[PBE] PtNi2 (P-3m1, no. 164): N(E) within ~0.2 eV of EF = 1.547 states/eV per atom, avg. Fermi velocity vF = 2.907 10⁵ m/s, spin polarization P close to the Fermi level = -76.22 %, maximum site-projected spin moment = 0.753 Bohr magnetons